Calculated properties

Calculations on Au1 La1 Y2 in Pnma with r2SCAN yield an average volume of lanthanum atoms by Bader partitioning of 30.6 Å3, an average volume of yttrium atoms by Bader partitioning of 26.4 Å3 and an average volume of gold atoms by Bader partitioning of 39.9 Å3.

Calculations on LaPdAl11 in C2/m with r2SCAN yield a worst-axis resistivity scaling figure of merit ρ0 × λ of 15.8 ×10⁻¹⁶ Ω m².

With r2SCAN, we obtain for F5 Pd1 Rb3 in P4/mbm a ΔE_hull of 8 meV per atom, a cohesive energy per atom of 3.67 eV per atom and a crystal density of 4.32 g/cm^3.

With r2SCAN, we obtain for CaCoRuC2 in I-4m2 an average QTAIM charge of Ca of 1.43 e, an average QTAIM charge of Co of 0.38 e, an average QTAIM charge of Ru of 0.38 e and an average QTAIM charge of C of -1.09 e.

With r2SCAN, we obtain for Si2 Y1 Zn2 in I4/mmm a DOS(EF) of 0.32 per eV per atom.

Calculations on Cl1 Mn1 O6 Se2 Sm1 in P-1 with r2SCAN+U yield an energy separation between the spin-up and spin-down valence band maxima of 0.92 eV and a CBM offset between the two spin channels of 0.01 eV.

With r2SCAN+U shifted to the HSE06 gap, we obtain for NiWO4 in P2/c a long-wavelength refractive index of 2.28, an optical permittivity ε_opt of 5.19, a real part of the complex refractive index at 589 nm of 2.36, a zero-frequency electronic birefringence Δn(0) of 0.123, a Δn at 589 nm of 0.139 and an Abbe coefficient of 21.

Calculations on Au3 Ga1 Sn1 in P2_1/m with r2SCAN yield a partial DOS of Au 5d states at EF per eV and Au atom of 0.10, a partial DOS of Ga 4s states at EF per eV and Ga atom of 0.13, a partial DOS of Ga 4p states at EF per eV and Ga atom of 0.36, a partial DOS of Sn 5s states at EF per eV and Sn atom of 0.097 and a partial DOS of Sn 5p states at EF per eV and Sn atom of 0.47.

Calculations on HoAuGe in P63mc with r2SCAN yield a reflectivity for light of wavelength 450 nm of 61 %, a reflectivity for light of wavelength 550 nm of 61 %, a reflectivity for light of wavelength 633 nm of 56 % and a reflectivity for light of wavelength 650 nm of 55 %.

With r2SCAN, we obtain for O8 P2 Sr1 Th1 in C2 a formation enthalpy of -3.2 eV per atom.

Calculations on Cu4 Ge4 Lu3 in Immm with r2SCAN yield a G of 75.7 GPa, a Young's modulus of 186 GPa, a ν of 0.23, a crystal density of 9.70 g/cm^3, a bulk modulus B of 113 GPa and an A^U of 0.10.

With r2SCAN, we obtain for Cl12 Cu3 K1 Li4 in Im-3 a net magnetic moment μ of 0.1 μB/atom.

With r2SCAN+U, we obtain for Na4Cr3VO8 in R-3m an electron DOS mass mde of 8.4 m_e, an effective density of states for electrons at T = 300 K of 6.1e+20 cm⁻³, an energy offset of the next same-spin conduction band of 0.94 eV, a hole eff. mass of 5.6 m_e, a hole DOS effective mass of 8.1 m_e and a 300 K effective density of valence-band states NV of 5.8e+20 cm⁻³.

Calculations on Ge1 Hf1 Ni5 in P4/mmm with r2SCAN yield a C11 of 253 GPa, a C12 of 152 GPa, a C13 of 144 GPa, a C33 of 253 GPa, a C44 of 82.5 GPa and a C66 of 85.5 GPa.

Calculations on Bi1 Sb2 Te3 Y6 in C2/m with r2SCAN+rVV10 yield an ε″ (interband, 0.5 eV) of 7.1, an ε″ (interband, 0.75 eV) of 2.2, an ε″ (interband, 1 eV) of 1.1, an ε″ (interband, 1.25 eV) of 0.78, an ε″ (interband, 1.5 eV) of 2.3 and an ε″ (interband, 2 eV) of 4.8.

With r2SCAN, we obtain for Ti3Co2Au in P4/mmm a saturation magnetization of 0.35 T and a DOS spin polarization at EF of 43 %.